Within r2SCAN+D3(BJ), C7H4Cl2O (P21, no. 4) ((001) in-plane biaxial strain of -3%) is found to have a calculated direct band gap of 2.818 eV.